First-principles data

Q: What does r²SCAN give for MgP₄O₈ in P1̄ (remark: doubtful)?
A: The electron effective mass is 7.50 m_e.